Calculated properties

With r2SCAN, we obtain for Ba3Al6Ge2O16 (P1, No. 1) a crystal density of 3.85 g/cm³ and a cohesive energy of 5.96 eV per atom.
With HSE06, we obtain for MgGeN2 (I-42d) a magnetic moment per atom of 0.00 Bohr magnetons per atom.
With r2SCAN+rVV10, we obtain for the ThTc3C (1 1 0) surface (Pm-3m, No. 221) a surface energy per unit area of 2.38 J m-2.
With r2SCAN, we obtain for Na3MgAs (P-3m1, No. 164) a crystal density of 2.15 g/cm³, a formation energy with respect to competing phases of 142 meV atom⁻¹, a cohesive energy of 1.90 eV per atom and a DOS at EF of 0.15 per eV per atom.
Calculations on Tl2CuCdScTe4 (Cm) with r2SCAN's bands fitted to HSE06's (with spin-orbit coupling) yield an electronic band gap used (HSE06 hybrid functional, spin-orbit effects included) of 0.86 eV.
Calculations on ordered Ga0.5Al0.5N (P3m1, No. 156) (temperature: 300) with r2SCAN yield a r2SCAN BTE lattice thermal conductivity along c at 300 K of 135.87 W/m·K.
With r2SCAN, we obtain for KBaCu (P-3m1) (spin-orbit: if heavy) an Allen-Dynes logarithmic average frequency ωln (r2SCAN, any SOC correction included) of 7.4 meV and a λ⟨ω²⟩ of 18 meV².
Calculations on KTl3Mn2Sn2Te8 (P222, No. 16) (temperature: 300) with Boltzmann equation in r2SCAN+rVV10 yield a mean relative phonon linewidth at 300 K (BTE, r2SCAN) of 6.82 % and a Wigner coherence term as a fraction of the total lattice thermal conductivity at 300 K (r2SCAN, Boltzmann transport) of 26.01 %.
With r2SCAN, we obtain for Li2AgTaTe4 (P2/m) a volume of 25.0 Å³/atom.
With r2SCAN+rVV10, we obtain for the WTe (13-40) surface (P63/m, No. 176) a vacuum work function of 5.02 eV.
With r2SCAN+U, we obtain for La2Ni2O5 (C2/c, No. 15) a crystal density of 6.89 g/cm³ and a formation energy with respect to competing phases of 92 meV atom⁻¹.
With r2SCAN+U with independent particles and r2SCAN+U's gap, where absorption reaches 1 per μm, we obtain for CaMnO3 (R-3) (remark: by direct transitions alone, 0.04 eV above the indirect gap) an E(α = 1 μm⁻¹) of 2.76 eV.
With HSE06, on the structure from r2SCAN+rVV10, of the electrons alone, at long wavelengths, we obtain for Nb2MoO8 (Cmm2, No. 35) a HSE06 birefringence of 0.204 and a n_HSE06 of 2.393.
Calculations on Hf2Ir5Be2In (P4/mbm) with r2SCAN, with independent particles yield a film extinction coefficient at 193 nm of 2.37, a film n at 193 nm of 1.87 and a thickness needed to block 193 nm light to OD 3 of 45 nm.
With r2SCAN+rVV10, we obtain for In2SnTe3 (P-3m1) a magnetic moment per atom of 0.00 Bohr magnetons per atom.
With r2SCAN, we obtain for Cs3ScSi2O6F2 (P-3m1, No. 164) a magnetic moment per atom of 0.00 Bohr magnetons per atom.
With r2SCAN, we obtain for YB2C2 (P4/mbm) (spin-orbit: if heavy) an electrical resistivity due to phonon scattering at 300 K in the direction of highest conductivity (r²SCAN plus any spin-orbit coupling correction) of 16.71 micro-ohm cm, a maximum-to-minimum directional resistivity ratio from r2SCAN with any spin-orbit coupling correction of 1.03, a r2SCAN Ziman electron-phonon resistivity at 77 K, SOC-corrected where applicable of 1.11 micro-ohm cm, a (1/ρ)(dρ/dT) of the phonon-limited resistivity at 300 K in r2SCAN with any SOC correction of 0.481 % per K, a r2SCAN Drude scattering time τ of electrons at 300 K, including any SOC correction of 10.6 fs and a ħω_p (r2SCAN, incl. any SOC correction) of 5.22 eV.
With r2SCAN, we obtain for the Pt7Al3O6 (10-17) surface (R-3m, No. 166) a surface energy per unit area of 1.58 J m-2.
Calculations on Rh2WO6 (P42/mnm, No. 136) (temperature: 300) with Boltzmann equation in r2SCAN+U yield an isotropically averaged lattice contribution to the thermal conductivity at 300 K (DFT+U, r2SCAN functional) of 18.0 W/m·K, a lattice thermal conductivity along the least conductive direction at 300 K (BTE, r2SCAN+U) of 14.30 W/m·K, a κL,max/κL,min at 300 K from the r²SCAN+U phonon BTE of 1.39, a mean relative phonon linewidth at 300 K (BTE, r2SCAN+U) of 1.00 % and a wave-like tunneling fraction of the lattice thermal conductivity at 300 K from the Boltzmann transport equation with r2SCAN+U of 2.00 %.
Calculations on YRhO3 (Pnma, No. 62) with r2SCAN yield a calculated Eg (direct) of 1.19 eV.
Calculations on Sc3CCl3 (I4132, No. 214) with r2SCAN yield a current spin polarization P (majority minus minority) of 0.00 %, a minimum directional plasma frequency of 1.80 eV, a highest Drude plasma frequency along any direction of 1.80 eV, a bulk resistivity times mean free path, ρ0λ of 44.2 10⁻¹⁶ Ω m², a ρλ along the best axis of 44.2 10⁻¹⁶ Ω m² and a ρλ along the worst axis of 44.2 10⁻¹⁶ Ω m².
Calculations on InS2 (R3m, No. 160) with G0W0@r2SCAN yield a G0W0 quasiparticle lifetime of electrons 2 eV above the Fermi level of 8.2 fs, an electron λ_inel (2 eV, G₀W₀) of 3.1 nm, an electron λ_inel (5 eV, G₀W₀) of 0.8 nm, a τh at 2 eV (G₀W₀) of 1.7 fs and a hole IMFP at 2 eV (G0W0) of 0.9 nm.
With r2SCAN+DMFT at 600 K with a fixed double counting, paramagnetic, with an assumed rate for phonons, we obtain for Er3Fe2C3 (Pnma, No. 62) (double counting: fixed, bands: r2scan, kelvin: 600) a DMFT resistivity at 600 K of 220 micro-ohm cm and a paramagnetic DMFT Seebeck coefficient at 600 K of -17 uV/K.
Calculations on Pb3Bi2Te6 (C2/m, No. 12) with r2SCAN+rVV10 yield a heat of formation of -0.35 eV per atom.